Simulation summary

Al [Fm-3m] / r2SCAN / compression modulus: 93 GPa; vs experiment: bulk modulus = 75 GPa (adiabatic)